Computed values

rhombohedral Pd₄GaAl₃ in No. 146, neutral antisite gallium on the palladium sublattice (Ga(Pd)) (13-fold site), supercell of 32 atoms; PBEsol; electronic DOS in a window of about ±0.4 eV centered on the Fermi energy 0.179 states/eV per atom
tetragonal RhIn₂ in No. 123, palladium incorporated on the rhodium sublattice (Pd(Rh)), on 1 of 8 sublattice sites; WC; electronic DOS in a window of about ±0.4 eV centered on the Fermi energy 0.495 states/eV per atom
tetragonal Zr₃AgZn₂ in No. 123, hafnium incorporated on the zirconium sublattice (Hf(Zr)) (13-fold site), on 1 of 12 sublattice sites; PBEsol; electronic DOS in a window of about ±0.4 eV centered on the Fermi energy 0.878 states/eV per atom
rhombohedral La₈GeSe₄S₃ in No. 166, neutral lanthanum-site vacancy (V(La)) (next to 3 S and 3 Se), supercell of 32 atoms; r2SCAN+D3(BJ); electronic DOS in a window of about ±0.4 eV centered on the Fermi energy 0.455 states/eV per atom
tetragonal Ni₇As₂Te in No. 139, zinc incorporated on the nickel sublattice (Zn(Ni)) (12-fold site), doped with 14.3% zinc; PBEsol; electronic DOS in a window of about ±0.4 eV centered on the Fermi energy 0.710 states/eV per atom
tetragonal Sr₂MnCu₃As₄ in No. 115, phosphorus incorporated on the arsenic sublattice (P(As)) (site 2 of 3), on 1 of 16 sublattice sites; PBEsol (remark: not the ground state); electronic DOS in a window of about ±0.4 eV centered on the Fermi energy 0.361 states/eV per atom; spin polarization P close to the Fermi level -15.28 %; total spin magnetic moment of the cell 17.43 μB; maximum local spin moment 3.712 μB
hexagonal ZrTaAlC in No. 186, oxygen incorporated on the carbon sublattice (O(C)), doped with 12.5% oxygen; r2SCAN-L; electronic DOS in a window of about ±0.4 eV centered on the Fermi energy 0.344 states/eV per atom
tetragonal MoRuAl in No. 107, mercury incorporated on the aluminum sublattice (Hg(Al)), on 1 of 9 sublattice sites; optB88-vdW; electronic DOS in a window of about ±0.4 eV centered on the Fermi energy 0.555 states/eV per atom
cubic La₆In₂C in No. 225, neutral indium interstitial (Inᵢ), supercell of 36 atoms; HSEsol; electronic DOS in a window of about ±0.4 eV centered on the Fermi energy 0.707 states/eV per atom
orthorhombic Ca₂Cu₄PtGe₃ in No. 21, aluminum incorporated on the germanium sublattice (Al(Ge)) (4-fold site), on 1 of 9 sublattice sites; BEEF-vdW; electronic DOS in a window of about ±0.4 eV centered on the Fermi energy 0.414 states/eV per atom
Zr2GaSb3 in P-4m2, Ta substituting for Zr, 1 in 8; PBEsol; electronic DOS in a window of about ±0.4 eV centered on the Fermi energy 0.355 states/eV per atom
Zr3Fe2Ir in P4/mmm, Ag substituting for Ir, 1 in 4; r²SCAN; electronic DOS in a window of about ±0.4 eV centered on the Fermi energy 0.626 states/eV per atom; spin polarization P close to the Fermi level 11.61 %; total spin magnetic moment of the cell 4.538 μB; maximum local spin moment 1.492 μB
tetragonal Co₂HfSi₂ in No. 139, iridium incorporated on the hafnium sublattice (Ir(Hf)), on 1 of 5 sublattice sites; HSE06; electronic DOS in a window of about ±0.4 eV centered on the Fermi energy 0.321 states/eV per atom
tetragonal Hf₄RhAu in No. 123, neutral hafnium-site vacancy (V(Hf)) (12-fold site), supercell of 24 atoms; HSE06; electronic DOS in a window of about ±0.4 eV centered on the Fermi energy 0.630 states/eV per atom
trigonal ScPdP in No. 157, platinum incorporated on the palladium sublattice (Pt(Pd)), on 1 of 9 sublattice sites; r²SCAN (remark: doubtful: the average over energy may be far from the value at the Fermi level itself, and can even change the other way); electronic DOS in a window of about ±0.4 eV centered on the Fermi energy 0.208 states/eV per atom
orthorhombic IrBi₃O₇ in No. 63; r2SCAN-L; electronic DOS in a window of about ±0.4 eV centered on the Fermi energy 0.355 states/eV per atom